First-principles data

DFT-HSE06 run on Ag2ZnSnS4 [I-42m], temperature: 300 finished: HSE06 lattice thermal conductivity κ_lat in the c direction at 300 K from the phonon Boltzmann equation = 1.69 W/mK